Crystal & Symmetry & Case & Functional & Remark & Result \\
\hline
HfZr2AlN & Cmcm & - & LDA & doubtful: it includes the strain energy of another functional's geometry & energy of mixing from Hf3AlN and Zr3AlN in the Cmcm structure 2.224 meV/atom \\
LiKS & P6_3/mmc, No. 194 & point defect Cl_S, on 1 of 8 sublattice sites & WC & doubtful & net spin moment of the cell 0.111 μB; largest spin moment on one atom 0.001 μB \\
Co7PdSi2Ge2 & Pm, No. 6 & point defect V_Co^0 (site 7 of 7), pure-element reservoirs, 24-atom supercell & PBEsol & - & defect formation energy 1.53 eV \\
LaC8 & P6/mmm & (10-11) surface, 9.5 Å film & HSE06 & doubtful: it includes the strain energy of another functional's geometry & surface energy 1.57 J/m2 \\